Crystal  Symmetry  Theory  Computed band gap [eV]
N3 O2 Ti8  C2/m, #12  DFT-r2SCAN  0.00